Computed values

With PBEsol+D3, we obtain for the (11-20) surface plane of wurtzite indium mononitride (P6_3mc) (film 7.2 angstroms in thickness) a conduction band minimum below the vacuum level of 4.75 eV. When InN (P63mc) is measured, the electron affinity is 5.8 eV (approximate value). With r2SCAN meta-GGA, we obtain for the (010) surface plane of AlGaInSb3 (Cm) (film 6.6 angstroms in thickness) a conduction band minimum below the vacuum level of 4.66 eV. Calculations on the (001) surface of ZnSnO3 (C2/m) (22.9 Å film) with PBE0+D3(BJ) yield a conduction band minimum below the vacuum level of 5.46 eV. With HSE06 hybrid DFT, we obtain for the (11-20) surface plane of BrKO3 (R3m) (film 12.1 angstroms in thickness) a conduction band minimum below the vacuum level of 1.70 eV. Calculations on a freestanding sheet of ordered PtSe0.25S1.75 with r2SCAN meta-GGA (remark: doubtful) yield a conduction band minimum below the vacuum level of 4.68 eV. With HSE06@PBE, we obtain for the (110) surface plane of zinc-blende Si0.5Ge0.5 (F-43m) (9.8 Å slab, dangling bonds saturated with H) a conduction band minimum below the vacuum level of 3.16 eV. Calculations on the (010) surface plane of M'-yttrium orthotantalate (P2/c) (film 5.4 angstroms in thickness) with GGA-PBEsol yield a conduction band minimum below the vacuum level of 3.04 eV. With HSE06 hybrid DFT, we obtain for the (11-20) surface plane of CdHgSe3Zn (P3m1) (film 4.3 angstroms in thickness) a conduction band minimum below the vacuum level of 3.69 eV. Calculations on the (11-20) surface plane of Ca2ClF3 (R3m) (film 7.8 angstroms in thickness) with GGA-PBE yield a conduction band minimum below the vacuum level of 1.51 eV. Calculations on the (11-20) surface plane of CdSSeZn (P3m1) (film 6.1 angstroms in thickness) with GGA-PBEsol yield a conduction band minimum below the vacuum level of 3.89 eV. Calculations on the (001) surface plane of titanium(IV) oxide(B) (film 12.5 angstroms in thickness) with GGA-PBEsol yield a conduction band minimum below the vacuum level of 4.44 eV. Experimentally, TiO2 (phase not stated) has an electron affinity of 4.1 eV (from conduction band minimum versus vacuum). Calculations on a film, in (110) orientation, of aluminium arsenide (approximately 8 Å thick, with Sb on the outermost As sites) with rVV10 yield a conduction band minimum below the vacuum level of 4.30 eV. Calculations on the (11-20) surface of InGaPSb (P3m1) (8.4 Å film) with GGA-PBEsol yield a conduction band minimum below the vacuum level of 3.90 eV. With optB88-vdW, we obtain for a freestanding sheet of In3SSe2 (Cm) (2-layer slab) (remark: doubtful) a conduction band minimum below the vacuum level of 4.84 eV. Calculations on the (110) surface plane of zinc-blende mercury(II) sulfide (film 6.2 angstroms in thickness) with PW91 yield a conduction band minimum below the vacuum level of 4.47 eV. Calculations on the (100) surface plane of CsP2S6Tl (Imm2) (film 7.1 angstroms in thickness) with GGA-PBE yield a conduction band minimum below the vacuum level of 3.72 eV.